Relaxed structures from a DFT study of an Al vacancy near the interface of pseudomorphic Al0.5Ga0.5N on GaN(0001)

They can include metastable forms and reference structures, such as a clean host or a free molecule. Learned potentials proposed many of the starting structures, and made any amorphous part.

A periodic cell (Al39Ga120N160, charge +1, net moment 4 μB), relaxed in r2SCAN:
319
Lattice="12.7344 0 0 0 11.0283 0 0 0 25.6158" pbc="T T T"
N 0.001 1.841 0.731
N 3.181 1.837 0.686
N 6.37 1.838 0.733
N 9.55 1.839 0.685
N 1.589 4.595 0.69
N 4.777 4.589 0.736
N 7.959 4.595 0.692
N 11.144 4.598 0.732
N 3.178 7.359 0.736
N 6.376 7.359 0.698
N 9.555 7.355 0.733
N 12.731 7.352 0.686
N 1.591 10.113 0.732
N 4.774 10.111 0.691
N 7.963 10.113 0.733
N 11.141 10.109 0.683
Ga 11.137 0.916 1.347
Ga 12.727 9.188 1.349
Ga 1.594 0.924 1.362
Ga 4.769 0.92 1.353
Ga 7.968 0.924 1.363
Ga 0.002 3.679 1.363
Ga 3.172 3.67 1.353
Ga 6.379 3.676 1.365
Ga 9.549 3.672 1.351
Ga 1.579 6.429 1.353
Ga 4.781 6.438 1.355
Ga 7.963 6.428 1.358
Ga 11.149 6.436 1.363
Ga 3.187 9.202 1.365
Ga 6.364 9.198 1.357
Ga 9.559 9.195 1.363
N 1.593 0.921 3.31
N 4.773 0.92 3.304
N 7.961 0.921 3.311
N 11.14 0.919 3.301
N 0.001 3.678 3.31
N 3.181 3.676 3.304
N 6.369 3.678 3.311
N 9.549 3.676 3.304
N 1.589 6.433 3.304
N 4.777 6.435 3.304
N 7.958 6.433 3.306
N 11.144 6.435 3.311
N 3.185 9.193 3.311
N 6.365 9.192 3.306
N 9.553 9.192 3.31
N 12.732 9.19 3.302
Ga 3.183 1.839 3.948
Ga 6.367 1.838 3.945
Ga 9.553 1.839 3.947
Ga 12.732 1.838 3.943
Ga 1.591 4.596 3.947
Ga 4.774 4.596 3.943
Ga 7.961 4.596 3.948
Ga 11.142 4.596 3.944
Ga 0 7.354 3.947
Ga 3.183 7.353 3.942
Ga 6.367 7.354 3.946
Ga 9.551 7.354 3.945
Ga 1.589 10.11 3.943
Ga 4.776 10.112 3.948
Ga 7.96 10.111 3.945
Ga 11.143 10.111 3.946
N -0.001 1.839 5.896
N 3.183 1.839 5.899
N 6.366 1.839 5.897
N 9.55 1.839 5.898
N 1.592 4.596 5.898
N 4.774 4.596 5.895
N 7.958 4.596 5.899
N 11.142 4.596 5.897
N 0 7.353 5.898
N 3.183 7.353 5.895
N 6.366 7.353 5.897
N 9.55 7.353 5.897
N 1.591 10.11 5.896
N 4.775 10.11 5.899
N 7.958 10.11 5.897
N 11.142 10.11 5.898
Ga 1.59 0.919 6.533
Ga 4.775 0.92 6.534
Ga 7.958 0.92 6.533
Ga 11.142 0.92 6.533
Ga 3.183 3.677 6.533
Ga 6.366 3.677 6.533
Ga 9.55 3.677 6.533
Ga 12.733 3.676 6.533
Ga 1.592 6.434 6.533
Ga 4.774 6.434 6.533
Ga 7.958 6.434 6.533
Ga 11.142 6.434 6.533
Ga -0.001 9.191 6.533
Ga 3.182 9.191 6.533
Ga 6.367 9.191 6.533
Ga 9.55 9.191 6.533
N 1.59 0.919 8.488
N 4.774 0.919 8.487
N 7.957 0.919 8.488
N 11.141 0.92 8.485
N 3.183 3.677 8.486
N 6.365 3.677 8.489
N 9.549 3.677 8.486
N 12.733 3.676 8.488
N 1.591 6.434 8.486
N 4.774 6.433 8.489
N 7.957 6.434 8.486
N 11.141 6.434 8.488
N -0.001 9.191 8.486
N 3.182 9.19 8.489
N 6.366 9.19 8.486
N 9.549 9.191 8.489
Ga 3.183 1.839 9.118
Ga 6.365 1.838 9.121
Ga 9.551 1.839 9.118
Ga 12.732 1.838 9.121
Ga 1.592 4.596 9.119
Ga 4.773 4.595 9.122
Ga 7.959 4.596 9.119
Ga 11.14 4.595 9.12
Ga 0 7.353 9.119
Ga 3.181 7.352 9.122
Ga 6.367 7.353 9.12
Ga 9.548 7.352 9.121
Ga 1.589 10.109 9.121
Ga 4.775 10.11 9.119
Ga 7.957 10.109 9.121
Ga 11.143 10.11 9.118
N 3.184 1.84 11.073
N 6.363 1.837 11.079
N 9.552 1.839 11.073
N 12.73 1.837 11.078
N 1.592 4.597 11.074
N 4.771 4.594 11.081
N 7.959 4.597 11.075
N 11.139 4.594 11.078
N 0.001 7.354 11.074
N 3.18 7.351 11.081
N 6.367 7.353 11.075
N 9.546 7.351 11.079
N 1.588 10.108 11.079
N 4.776 10.11 11.075
N 7.955 10.108 11.079
N 11.143 10.111 11.073
Ga 1.591 0.92 11.702
Ga 4.772 0.918 11.712
Ga 7.959 0.92 11.702
Ga 11.139 0.918 11.713
Ga -0.001 3.677 11.702
Ga 3.18 3.675 11.714
Ga 6.367 3.677 11.703
Ga 9.548 3.675 11.712
Ga 1.588 6.432 11.714
Ga 4.775 6.434 11.705
Ga 7.955 6.433 11.714
Ga 11.142 6.434 11.702
Ga 3.183 9.191 11.703
Ga 6.364 9.189 11.714
Ga 9.551 9.191 11.702
Ga 12.73 9.19 11.713
N 1.621 0.938 13.657
N 4.743 0.902 13.68
N 7.99 0.938 13.657
N 11.11 0.901 13.681
N 0.029 3.694 13.656
N 3.151 3.658 13.683
N 6.396 3.694 13.659
N 9.519 3.658 13.68
N 1.559 6.416 13.683
N 7.926 6.416 13.684
N 4.805 6.452 13.662
N 11.173 6.451 13.657
N 3.213 9.208 13.66
N 6.335 9.172 13.684
N 9.582 9.209 13.657
N 12.701 9.173 13.681
Al 3.182 1.837 14.256
Ga 6.367 1.837 14.267
Al 9.55 1.838 14.258
Ga 12.733 1.839 14.269
Al 1.589 4.594 14.254
Ga 4.775 4.596 14.269
Al 7.96 4.594 14.254
Ga 11.142 4.596 14.268
Ga 3.182 7.353 14.269
Al 6.366 7.353 14.26
Ga 9.552 7.354 14.266
Al 12.732 7.354 14.256
Ga 1.589 10.111 14.268
Al 4.774 10.111 14.254
Ga 7.961 10.111 14.267
Al 11.142 10.11 14.258
N 3.148 1.817 16.154
N 9.518 1.819 16.156
N 0.027 1.855 16.231
N 6.396 1.853 16.23
N 1.553 4.574 16.152
N 4.803 4.612 16.238
N 7.928 4.574 16.151
N 11.17 4.612 16.231
N 6.331 7.333 16.165
N 12.697 7.335 16.154
N 3.211 7.369 16.238
N 9.581 7.371 16.228
N 1.617 10.128 16.23
N 4.74 10.095 16.152
N 7.99 10.128 16.229
N 11.108 10.09 16.157
Al 1.592 0.922 16.789
Ga 4.766 0.917 16.794
Al 7.964 0.922 16.789
Ga 11.133 0.914 16.796
Al -0.001 3.677 16.79
Ga 3.167 3.668 16.785
Al 6.375 3.675 16.782
Ga 9.544 3.67 16.795
Ga 1.575 6.425 16.784
Al 4.775 6.435 16.784
Ga 7.959 6.424 16.781
Al 11.145 6.435 16.789
Al 3.185 9.2 16.782
Ga 6.359 9.196 16.781
Al 9.555 9.193 16.791
Ga 12.724 9.186 16.795
N 1.622 0.941 18.687
N 7.995 0.939 18.687
N 0.03 3.695 18.689
N 3.14 3.655 18.747
N 6.409 3.694 18.679
N 1.551 6.409 18.747
N 7.932 6.408 18.744
N 4.805 6.452 18.713
N 11.175 6.452 18.687
N 3.218 9.22 18.679
N 6.332 9.182 18.745
N 9.583 9.208 18.69
N 4.742 0.905 18.762
N 11.109 0.898 18.76
N 9.518 3.656 18.76
N 12.701 9.171 18.76
Ga 0.003 1.842 19.323
Al 3.174 1.834 19.32
Ga 6.378 1.84 19.32
Al 9.548 1.835 19.324
Al 1.58 4.59 19.317
Ga 4.779 4.59 19.281
Al 7.957 4.591 19.32
Ga 11.147 4.599 19.323
Al 12.725 7.35 19.32
Ga 3.179 7.361 19.281
Al 6.373 7.357 19.265
Ga 9.559 7.355 19.32
Ga 1.594 10.118 19.32
Al 4.769 10.111 19.32
Ga 7.968 10.116 19.32
Al 11.137 10.106 19.325
N 6.588 7.481 21.14
N 3.135 1.8 21.219
N 9.52 1.819 21.221
N 4.804 4.295 21.202
N 1.544 4.569 21.219
N 7.931 4.571 21.222
N 12.678 7.334 21.218
N 2.937 7.529 21.202
N 4.739 10.097 21.222
N 11.104 10.089 21.221
N 6.412 1.833 21.29
N 0.022 1.86 21.291
N 11.172 4.614 21.291
N 9.595 7.369 21.289
N 1.602 10.147 21.288
N 8.002 10.137 21.289
Al 1.574 0.929 21.867
Ga 4.767 0.927 21.865
Al 7.982 0.919 21.867
Ga 11.133 0.911 21.863
Ga 3.115 3.639 21.884
Al 6.437 3.632 21.889
Ga 9.556 3.664 21.866
Al 12.723 3.673 21.866
Ga 1.523 6.397 21.884
Ga 7.999 6.397 21.891
Al 11.143 6.429 21.867
Ga 6.359 9.246 21.89
Al 9.559 9.191 21.864
Ga 12.717 9.187 21.863
Al 3.175 9.275 21.889
N 1.623 0.942 23.761
N 4.741 0.901 23.824
N 8 0.942 23.761
N 11.108 0.9 23.822
N 0.035 3.698 23.76
N 3.139 3.65 23.828
N 6.414 3.693 23.768
N 9.517 3.658 23.824
N 1.547 6.409 23.828
N 7.934 6.411 23.832
N 11.179 6.452 23.761
N 3.219 9.224 23.767
N 6.336 9.183 23.831
N 9.588 9.21 23.759
N 12.699 9.169 23.822
N 4.809 6.454 24.024
Ga 0 1.843 24.4
Al 3.175 1.827 24.41
Ga 6.377 1.829 24.406
Al 9.552 1.839 24.407
Ga 4.779 4.547 24.4
Al 1.581 4.59 24.418
Al 7.963 4.592 24.42
Ga 11.148 4.598 24.401
Ga 3.143 7.381 24.4
Al 6.419 7.383 24.425
Ga 9.57 7.36 24.405
Al 12.721 7.354 24.41
Ga 1.583 10.121 24.404
Al 4.774 10.114 24.419
Ga 7.979 10.122 24.405
Al 11.14 10.11 24.404

A periodic cell (Al39Ga120N160, charge +4, net moment 1 μB), relaxed in r2SCAN:
319
Lattice="12.7344 0 0 0 11.0283 0 0 0 25.6158" pbc="T T T"
N 6.318 7.349 0.577
N 3.163 1.844 0.678
N 6.353 1.848 0.722
N 9.528 1.846 0.677
N 12.716 1.847 0.727
N 1.568 4.598 0.692
N 4.756 4.598 0.709
N 7.937 4.605 0.674
N 11.123 4.605 0.722
N 3.162 7.362 0.694
N 9.52 7.359 0.72
N 12.703 7.36 0.688
N 1.568 10.119 0.734
N 4.754 10.12 0.684
N 7.94 10.115 0.726
N 11.117 10.115 0.679
Ga 7.921 6.439 1.341
Ga 4.754 6.454 1.343
Ga 6.338 9.191 1.343
Ga 1.569 0.93 1.382
Ga 4.751 0.929 1.371
Ga 7.954 0.93 1.381
Ga 11.118 0.922 1.361
Ga 3.13 3.668 1.382
Ga 6.379 3.679 1.389
Ga 9.534 3.677 1.363
Ga 12.711 3.681 1.379
Ga 1.552 6.433 1.365
Ga 11.123 6.438 1.379
Ga 3.163 9.211 1.375
Ga 9.543 9.202 1.379
Ga 12.701 9.196 1.369
N 1.579 0.927 3.313
N 4.76 0.923 3.304
N 7.943 0.924 3.31
N 11.124 0.923 3.302
N 3.168 3.68 3.306
N 6.352 3.683 3.308
N 9.53 3.681 3.3
N 12.719 3.683 3.312
N 1.575 6.439 3.298
N 4.761 6.438 3.274
N 7.931 6.441 3.278
N 11.123 6.439 3.31
N 3.17 9.194 3.303
N 6.348 9.185 3.28
N 9.536 9.195 3.308
N 12.715 9.195 3.306
Ga 3.168 7.356 3.95
Ga 3.17 1.84 3.965
Ga 6.352 1.84 3.961
Ga 9.537 1.843 3.96
Ga 12.716 1.842 3.957
Ga 1.573 4.602 3.961
Ga 4.759 4.604 3.953
Ga 7.947 4.606 3.955
Ga 11.124 4.6 3.958
Ga 6.348 7.356 3.952
Ga 9.529 7.357 3.951
Ga 12.716 7.359 3.958
Ga 1.574 10.113 3.956
Ga 4.763 10.111 3.953
Ga 7.941 10.109 3.951
Ga 11.127 10.116 3.961
N 3.175 1.842 5.904
N 6.357 1.843 5.902
N 9.539 1.842 5.901
N 12.724 1.841 5.899
N 1.583 4.599 5.901
N 4.766 4.602 5.894
N 7.947 4.602 5.896
N 11.131 4.598 5.9
N 3.176 7.354 5.893
N 6.354 7.354 5.893
N 9.536 7.354 5.895
N 12.724 7.354 5.9
N 1.583 10.111 5.899
N 4.767 10.111 5.895
N 7.945 10.11 5.895
N 11.13 10.112 5.902
Ga 1.581 0.922 6.541
Ga 4.766 0.92 6.542
Ga 7.949 0.92 6.541
Ga 11.133 0.923 6.541
Ga 3.175 3.681 6.542
Ga 6.357 3.682 6.543
Ga 9.54 3.68 6.541
Ga 12.724 3.679 6.54
Ga 1.583 6.438 6.541
Ga 4.765 6.437 6.545
Ga 7.947 6.438 6.543
Ga 11.13 6.437 6.54
Ga 3.175 9.192 6.541
Ga 6.357 9.192 6.542
Ga 9.538 9.192 6.541
Ga 12.725 9.194 6.54
N 1.587 0.921 8.492
N 4.771 0.918 8.492
N 7.953 0.918 8.494
N 11.138 0.921 8.49
N 3.182 3.68 8.492
N 6.362 3.68 8.496
N 9.544 3.68 8.492
N 12.73 3.678 8.491
N 1.59 6.437 8.491
N 4.772 6.436 8.497
N 7.952 6.437 8.494
N 11.136 6.436 8.493
N 3.181 9.19 8.495
N 6.362 9.189 8.493
N 9.544 9.191 8.496
N 12.73 9.193 8.489
Ga 3.18 1.84 9.12
Ga 6.362 1.839 9.122
Ga 9.548 1.84 9.119
Ga 12.73 1.84 9.123
Ga 1.589 4.598 9.12
Ga 4.77 4.599 9.131
Ga 7.956 4.6 9.127
Ga 11.138 4.597 9.122
Ga 3.18 7.353 9.13
Ga 6.364 7.354 9.131
Ga 9.544 7.352 9.128
Ga 12.732 7.356 9.119
Ga 1.587 10.11 9.122
Ga 4.774 10.109 9.127
Ga 7.952 10.108 9.128
Ga 11.14 10.112 9.119
N 0 1.838 11.083
N 3.187 1.84 11.078
N 6.366 1.838 11.083
N 9.555 1.84 11.076
N 1.595 4.597 11.077
N 4.774 4.6 11.097
N 7.963 4.602 11.09
N 11.144 4.594 11.082
N 3.188 7.349 11.096
N 9.547 7.349 11.095
N 0.005 7.354 11.077
N 6.37 7.354 11.096
N 1.591 10.108 11.083
N 4.783 10.108 11.09
N 7.954 10.105 11.095
N 11.148 10.111 11.077
Ga 1.593 0.919 11.698
Ga 4.774 0.92 11.707
Ga 7.963 0.923 11.694
Ga 11.144 0.918 11.707
Ga 0.004 3.676 11.699
Ga 3.179 3.675 11.708
Ga 6.37 3.675 11.697
Ga 9.556 3.675 11.705
Ga 1.59 6.431 11.707
Ga 4.782 6.437 11.72
Ga 7.957 6.435 11.725
Ga 11.151 6.433 11.697
Ga 0.001 9.189 11.71
Ga 3.184 9.193 11.7
Ga 6.366 9.186 11.726
Ga 9.558 9.193 11.696
N 1.628 0.934 13.662
N 4.749 0.902 13.684
N 8 0.94 13.658
N 11.122 0.901 13.683
N 0.04 3.695 13.663
N 3.154 3.657 13.686
N 6.406 3.689 13.661
N 9.533 3.657 13.681
N 1.569 6.414 13.685
N 7.931 6.421 13.728
N 11.189 6.45 13.661
N 4.823 6.455 13.71
N 3.218 9.209 13.664
N 6.343 9.164 13.731
N 9.596 9.211 13.661
N 12.713 9.17 13.688
Al 3.185 1.836 14.244
Al 9.566 1.838 14.243
Ga 4.78 4.577 14.247
Al 7.972 4.58 14.235
Ga 9.58 7.359 14.244
Al 4.769 10.116 14.244
Ga 7.983 10.119 14.243
Al 11.159 10.113 14.247
Ga 0.009 1.84 14.258
Ga 6.375 1.832 14.251
Al 1.597 4.598 14.251
Ga 11.156 4.594 14.257
Al 0.014 7.352 14.252
Ga 3.177 7.359 14.252
Al 6.378 7.352 14.296
Ga 1.596 10.111 14.263
N 7.947 4.549 16.144
N 3.152 1.814 16.153
N 6.407 1.845 16.228
N 9.538 1.816 16.151
N 0.041 1.857 16.232
N 1.567 4.586 16.165
N 4.808 4.583 16.225
N 11.187 4.613 16.234
N 12.727 7.333 16.166
N 3.209 7.373 16.233
N 9.623 7.375 16.226
N 1.633 10.122 16.243
N 4.73 10.103 16.159
N 8.018 10.139 16.224
N 11.128 10.09 16.155
N 6.351 7.331 16.333
Al 4.714 6.382 16.724
Ga 8.064 6.372 16.71
Ga 6.371 9.292 16.717
Al 1.598 0.917 16.777
Ga 4.767 0.934 16.776
Al 7.985 0.935 16.77
Ga 11.155 0.913 16.777
Al 0.016 3.676 16.78
Ga 3.166 3.656 16.771
Al 6.384 3.662 16.76
Ga 9.577 3.656 16.775
Ga 1.594 6.43 16.799
Al 11.185 6.431 16.78
Ga 0.005 9.186 16.784
Al 3.186 9.188 16.79
Al 9.582 9.199 16.77
Al 6.396 7.349 18.613
N 1.634 0.931 18.684
N 8.009 0.937 18.68
N 0.053 3.701 18.69
N 3.153 3.65 18.746
N 6.425 3.688 18.667
N 4.808 6.418 18.667
N 7.972 6.403 18.739
N 11.211 6.455 18.692
N 3.237 9.188 18.719
N 6.347 9.19 18.748
N 9.599 9.209 18.682
N 4.752 0.902 18.757
N 11.125 0.897 18.751
N 9.537 3.657 18.752
N 1.614 6.429 18.806
N 12.714 9.168 18.761
Ga 0.015 1.843 19.304
Al 3.178 1.83 19.298
Ga 6.39 1.833 19.29
Al 9.569 1.834 19.294
Al 1.602 4.593 19.314
Ga 4.795 4.572 19.256
Al 7.972 4.579 19.278
Ga 11.168 4.597 19.302
Ga 3.258 7.345 19.329
Al 0.029 7.357 19.319
Ga 9.595 7.362 19.276
Ga 1.598 10.113 19.303
Al 4.777 10.115 19.295
Ga 7.992 10.117 19.277
Al 11.157 10.111 19.309
N 3.124 1.802 21.206
N 9.536 1.814 21.198
N 4.803 4.298 21.183
N 1.558 4.583 21.225
N 7.934 4.559 21.192
N 0.013 7.339 21.224
N 4.727 10.119 21.207
N 11.108 10.083 21.212
N 6.421 1.832 21.276
N 0.027 1.861 21.278
N 11.182 4.622 21.281
N 9.613 7.376 21.262
N 1.615 10.125 21.279
N 8.005 10.129 21.263
N 3.344 7.356 21.453
Al 8.005 0.951 21.847
Al 1.565 0.923 21.853
Ga 11.149 0.906 21.856
Ga 4.748 0.987 21.853
Ga 3.115 3.639 21.855
Al 6.424 3.632 21.858
Ga 9.601 3.629 21.854
Al 12.731 3.671 21.86
Ga 8.27 6.244 21.929
Ga 1.553 6.386 21.921
Al 11.207 6.434 21.853
Al 9.573 9.199 21.862
Ga 12.72 9.192 21.868
Al 3.167 9.308 21.903
Ga 6.351 9.548 21.941
N 4.575 7.058 22.063
N 4.638 6.876 23.322
N 7.996 0.947 23.738
N 1.591 0.952 23.744
N 6.397 3.702 23.741
N 11.145 6.462 23.742
N 9.573 9.219 23.746
N 4.725 0.92 23.808
N 11.092 0.908 23.81
N 3.109 3.649 23.808
N 0.016 3.707 23.751
N 9.495 3.67 23.803
N 1.495 6.41 23.844
N 7.889 6.42 23.765
N 6.325 9.223 23.795
N 12.676 9.177 23.819
N 3.175 9.28 23.768
Al 6.392 7.419 24.322
Al 3.129 1.801 24.417
Ga 6.384 1.794 24.413
Al 9.548 1.848 24.412
Ga 12.709 1.856 24.407
Al 1.544 4.594 24.438
Al 7.946 4.582 24.427
Ga 11.133 4.606 24.406
Ga 9.569 7.39 24.42
Al 12.674 7.367 24.427
Ga 3.013 7.45 24.412
Al 4.728 10.145 24.439
Ga 8.001 10.143 24.428
Al 11.128 10.126 24.411
Ga 1.532 10.153 24.424
Ga 4.755 4.27 24.484

A periodic cell (Al39Ga120N160, charge +1, net moment 2 μB), relaxed in r2SCAN:
319
Lattice="12.7344 0 0 0 11.0283 0 0 0 25.6158" pbc="T T T"
N 1.615 4.616 0.645
N 3.242 7.359 0.645
N 9.572 1.848 0.684
N 0.025 1.853 0.72
N 3.204 1.857 0.668
N 6.388 1.851 0.723
N 4.807 4.632 0.655
N 7.987 4.604 0.688
N 11.17 4.608 0.722
N 0.04 7.361 0.652
N 6.402 7.368 0.669
N 9.59 7.367 0.736
N 1.622 10.119 0.71
N 4.792 10.125 0.675
N 7.989 10.126 0.741
N 11.168 10.12 0.68
Ga 1.62 0.936 1.346
Ga 4.787 0.934 1.341
Ga 11.162 0.928 1.343
Ga 0.035 3.695 1.343
Ga 3.204 3.699 1.308
Ga 6.393 3.696 1.337
Ga 9.576 3.682 1.348
Ga 1.627 6.444 1.311
Ga 7.992 6.438 1.347
Ga 4.817 6.45 1.337
Ga 0.021 9.195 1.332
Ga 3.215 9.2 1.334
Ga 6.385 9.21 1.345
Ga 7.987 0.941 1.363
Ga 11.189 6.446 1.351
Ga 9.586 9.207 1.365
N 1.612 0.928 3.294
N 4.789 0.927 3.292
N 7.976 0.932 3.309
N 11.159 0.928 3.297
N 0.025 3.688 3.294
N 3.204 3.69 3.268
N 6.381 3.69 3.288
N 9.569 3.685 3.3
N 1.618 6.446 3.268
N 4.797 6.445 3.282
N 7.977 6.442 3.296
N 11.169 6.444 3.299
N 0.018 9.197 3.286
N 3.203 9.194 3.283
N 6.382 9.199 3.294
N 9.571 9.201 3.31
Ga 0.018 1.848 3.933
Ga 6.38 1.85 3.935
Ga 9.57 1.848 3.945
Ga 3.2 1.853 3.93
Ga 1.615 4.608 3.925
Ga 4.79 4.606 3.93
Ga 7.975 4.603 3.937
Ga 11.163 4.604 3.935
Ga 0.026 7.361 3.932
Ga 3.203 7.36 3.93
Ga 6.386 7.362 3.938
Ga 9.573 7.36 3.938
Ga 1.61 10.116 3.928
Ga 4.79 10.118 3.935
Ga 7.975 10.119 3.94
Ga 11.164 10.119 3.941
N 0.01 1.844 5.888
N 3.192 1.847 5.884
N 6.374 1.845 5.889
N 9.56 1.843 5.896
N 1.604 4.603 5.881
N 4.784 4.602 5.883
N 7.967 4.6 5.89
N 11.153 4.6 5.89
N 0.013 7.357 5.886
N 3.194 7.357 5.883
N 6.376 7.357 5.889
N 9.561 7.356 5.892
N 1.603 10.114 5.883
N 4.783 10.115 5.888
N 7.966 10.114 5.893
N 11.154 10.114 5.894
Ga 1.601 0.924 6.525
Ga 4.782 0.925 6.527
Ga 7.965 0.924 6.531
Ga 11.152 0.924 6.53
Ga 0.01 3.682 6.526
Ga 3.192 3.683 6.526
Ga 6.373 3.682 6.53
Ga 9.559 3.682 6.53
Ga 1.602 6.438 6.527
Ga 4.783 6.438 6.529
Ga 7.967 6.438 6.529
Ga 11.153 6.438 6.528
Ga 0.011 9.195 6.528
Ga 3.191 9.194 6.528
Ga 6.374 9.195 6.53
Ga 9.559 9.195 6.531
N 1.592 0.919 8.483
N 4.774 0.919 8.483
N 7.956 0.92 8.489
N 11.142 0.92 8.485
N 0 3.678 8.484
N 3.184 3.677 8.482
N 6.365 3.677 8.487
N 9.549 3.678 8.485
N 1.592 6.434 8.482
N 4.774 6.434 8.486
N 7.957 6.434 8.484
N 11.142 6.435 8.486
N 0 9.191 8.483
N 3.183 9.19 8.485
N 6.365 9.191 8.484
N 9.549 9.191 8.488
Ga 3.184 1.839 9.12
Ga 6.363 1.838 9.125
Ga 9.55 1.839 9.12
Ga 12.733 1.838 9.12
Ga 1.592 4.596 9.119
Ga 4.773 4.595 9.124
Ga 7.957 4.597 9.122
Ga 11.14 4.595 9.121
Ga 0 7.353 9.12
Ga 3.182 7.352 9.123
Ga 6.366 7.354 9.122
Ga 9.547 7.352 9.123
Ga 1.59 10.109 9.122
Ga 4.775 10.11 9.121
Ga 7.955 10.108 9.125
Ga 11.142 10.11 9.12
N 3.177 1.836 11.077
N 6.354 1.834 11.086
N 9.541 1.836 11.077
N 12.723 1.833 11.079
N 1.585 4.593 11.076
N 4.763 4.591 11.084
N 7.949 4.594 11.08
N 11.129 4.591 11.081
N 3.172 7.348 11.083
N 9.535 7.347 11.084
N 12.726 7.35 11.077
N 6.358 7.35 11.079
N 1.581 10.103 11.082
N 4.768 10.105 11.078
N 7.944 10.103 11.085
N 11.133 10.106 11.078
Ga 1.583 0.915 11.707
Ga 4.763 0.911 11.723
Ga 7.949 0.914 11.711
Ga 11.129 0.914 11.717
Ga 3.172 3.672 11.721
Ga 6.357 3.674 11.714
Ga 9.536 3.672 11.72
Ga 12.725 3.674 11.705
Ga 1.579 6.429 11.719
Ga 4.766 6.431 11.713
Ga 7.943 6.429 11.725
Ga 11.131 6.431 11.709
Ga 3.175 9.187 11.713
Ga 6.353 9.183 11.727
Ga 9.539 9.186 11.712
Ga 12.722 9.186 11.719
N 1.606 0.928 13.663
N 4.728 0.887 13.694
N 7.971 0.925 13.669
N 11.092 0.894 13.686
N 0.012 3.688 13.66
N 3.137 3.651 13.691
N 6.379 3.688 13.674
N 9.498 3.652 13.69
N 1.541 6.41 13.689
N 4.786 6.445 13.67
N 7.902 6.41 13.697
N 11.15 6.446 13.667
N 3.199 9.2 13.671
N 6.314 9.159 13.701
N 9.559 9.2 13.671
N 12.684 9.167 13.689
Al 3.167 1.828 14.264
Ga 6.349 1.829 14.28
Al 9.53 1.83 14.267
Ga 12.717 1.831 14.272
Al 1.572 4.589 14.263
Ga 4.757 4.594 14.29
Al 7.939 4.591 14.274
Ga 11.123 4.588 14.275
Ga 3.165 7.345 14.285
Al 6.34 7.341 14.287
Ga 9.525 7.344 14.286
Al 12.712 7.345 14.265
Ga 1.576 10.101 14.28
Al 4.757 10.096 14.284
Ga 7.936 10.098 14.288
Al 11.121 10.102 14.265
N 0.006 1.846 16.233
N 3.131 1.803 16.16
N 6.373 1.843 16.243
N 9.491 1.808 16.166
N 1.532 4.569 16.159
N 7.902 4.575 16.176
N 11.145 4.603 16.237
N 6.29 7.314 16.198
N 12.669 7.324 16.164
N 1.6 10.112 16.247
N 4.719 10.068 16.193
N 11.078 10.081 16.164
N 4.779 4.611 16.26
N 3.184 7.357 16.25
N 9.539 7.356 16.255
N 7.953 10.107 16.258
Al 1.572 0.912 16.792
Ga 4.745 0.902 16.807
Al 7.938 0.907 16.804
Ga 11.111 0.906 16.799
Ga 3.146 3.657 16.793
Al 6.35 3.667 16.801
Ga 9.518 3.662 16.803
Al 12.713 3.67 16.792
Ga 1.555 6.421 16.802
Al 4.729 6.429 16.848
Ga 7.908 6.421 16.836
Al 11.113 6.425 16.797
Al 3.157 9.169 16.823
Ga 6.332 9.157 16.841
Al 9.526 9.182 16.807
Ga 12.697 9.178 16.797
N 1.599 0.932 18.687
N 7.972 0.915 18.703
N 3.113 3.636 18.746
N 0.005 3.688 18.689
N 6.387 3.68 18.691
N 11.13 6.445 18.694
N 3.181 9.186 18.735
N 9.555 9.198 18.706
N 4.723 0.88 18.774
N 11.088 0.893 18.762
N 9.493 3.648 18.768
N 1.507 6.403 18.76
N 4.72 6.445 18.782
N 7.857 6.412 18.829
N 6.302 9.117 18.835
N 12.667 9.167 18.759
Al 3.154 1.822 19.322
Ga 6.358 1.827 19.33
Al 9.526 1.823 19.327
Ga 12.717 1.839 19.323
Al 1.561 4.581 19.309
Ga 4.747 4.566 19.321
Al 7.93 4.574 19.338
Ga 11.125 4.591 19.325
Ga 9.52 7.348 19.338
Al 12.682 7.346 19.315
Ga 1.556 10.115 19.314
Al 4.742 10.088 19.337
Ga 7.94 10.092 19.343
Al 11.109 10.103 19.328
Al 6.268 7.295 19.417
Ga 3.091 7.345 19.483
N 3.122 1.79 21.217
N 9.51 1.805 21.223
N 4.808 4.291 21.209
N 1.558 4.603 21.204
N 7.931 4.559 21.235
N 12.671 7.344 21.206
N 4.717 10.067 21.233
N 11.084 10.092 21.223
N 6.414 1.804 21.296
N 0.018 1.875 21.289
N 11.166 4.615 21.29
N 9.565 7.364 21.305
N 7.968 10.091 21.311
N 1.573 10.152 21.282
N 6.223 7.262 21.468
Ga 1.643 6.506 21.745
Ga 3.134 3.654 21.848
Al 3.13 9.283 21.84
Al 1.567 0.938 21.86
Ga 4.755 0.931 21.858
Al 7.975 0.898 21.87
Ga 11.133 0.918 21.862
Al 6.415 3.623 21.868
Al 0.004 3.702 21.853
Ga 9.558 3.653 21.865
Ga 8.011 6.369 21.919
Al 11.152 6.431 21.861
Ga 6.33 9.229 21.931
Al 9.55 9.186 21.877
Ga 12.695 9.186 21.851
N 5.235 6.455 22.133
N 5.018 6.542 23.537
N 0.063 3.715 23.746
N 1.626 6.442 23.737
N 3.242 9.227 23.711
N 4.754 0.915 23.815
N 11.128 0.91 23.821
N 1.643 0.955 23.753
N 8.021 0.954 23.762
N 3.176 3.681 23.801
N 6.449 3.7 23.753
N 9.546 3.663 23.823
N 11.221 6.461 23.752
N 9.61 9.22 23.768
N 12.717 9.183 23.809
N 7.994 6.418 23.851
N 6.369 9.222 23.86
Ga 4.827 4.589 24.316
Ga 3.218 7.389 24.311
Ga 6.395 1.841 24.396
Al 9.574 1.848 24.406
Ga 0.02 1.86 24.389
Al 3.196 1.853 24.392
Al 1.618 4.618 24.363
Al 7.996 4.594 24.418
Ga 11.176 4.607 24.392
Al 0.04 7.365 24.369
Al 6.499 7.425 24.416
Ga 9.622 7.371 24.411
Ga 1.598 10.132 24.384
Al 4.792 10.135 24.406
Ga 8.012 10.148 24.418
Al 11.162 10.122 24.402
